[r2SCAN meta-GGA] BBaCuSe3 (C2/m) (remark: doubtful): hole mass (harmonic mean over directions) = 0.741 m_e
[r2SCAN+D3(BJ)] Sb6SeTe8 (C2/m) (remark: doubtful: the gap is so narrow that the bands may be inverted): hole mass (harmonic mean over directions) = 0.087 m_e
[r2SCAN meta-GGA] SrCuO4 (strontium copper oxide) (P-1) (remark: doubtful: two programs disagree under PBEsol): hole mass (harmonic mean over directions) = 3.410 m_e
[rVV10] AsSe2 (C2), 2D slab, 2-layer slab: hole mass (harmonic mean over directions) = 0.314 m_e